Compound & Space group & Case & Theory & Remark & Result \\
\hline
NiW3 & Fm-3m & on the lattice of TaW3 & PBE & - & net magnetic moment 0.00 μB per atom \\
tetragonal Ba$_2$RuTaO$_6$ & P4/mmm, #123 & - & PW91 & doubtful: it includes the strain energy of another functional's geometry & formation energy -2.57 eV per atom \\